First-principles data

At the r2SCAN+rVV10 level, zinc blende AlN with Zn on 25% of the cation sites and Si on 25% of the cation sites (stress-free, one quasi-random Al24Zn12Si12N48 cell) (remark: the same calculation in HSE06 missed its lab check) shows a theoretical band gap (counting any defect levels) of 2.48 eV.
According to HSE06 on r2SCAN+rVV10 geometries, Nd-doped wurtzite AlN with Nd on 16.7% of cation sites (stress-free, one quasi-random Al40Nd8N48 cell) (remark: this method missed its lab check; 4f levels left out) has a theoretical band gap (counting any defect levels) of 4.08 eV.
According to DD-PBE0 on r2SCAN+rVV10 geometries, Ga-doped anatase TiO2 with 1 Ga on the Ti sublattice and 1 H at interstitial sites per 8 f.u. (lowest arrangement found, stress-free, space group P1) (remark: not checked against measurements) has a theoretical band gap of 3.57 eV.
According to DFT-r2SCAN, Sn-doped t-ZrO2 (P42/nmc, 6.25% Sn on cation sites) (stress-free, one quasi-random Zr30Sn2O64 cell) (remark: not checked against measurements) has a theoretical band gap (counting any defect levels) of 4.63 eV.